Calculated properties

At the band alignment (HSE06, as a correction to r2SCAN+rVV10) level, the (010) surface of Cd2SnO4 (Pbam) (against: CdS) shows a HSE06 conduction band offset relative to CdS of -0.31 eV, a HSE06 VBO for holes coming from CdS of 0.17 eV and a HSE06 min(CBO, VBO) vs. CdS of -0.31 eV.